First-principles data

isolated slab with 8 metal-atom layers built from bulk ferroelectric Pca21 ZrO$_{2}$ in the (101) orientation, polar axis c, 1×2 cell, with 1 × (OH⁻ added on the positive face and H⁺ added on the negative face) per 74 Å² cell; LDA on r2SCAN+rVV10 geometries (remark: not checked against measurements; includes the effect of the field from its faces' net charge; the bare film is only metastable); total-energy change per pair of compensating surface charges, relative to the bare film, with H$_{2}$O consumed (negative if favored) -3.692 eV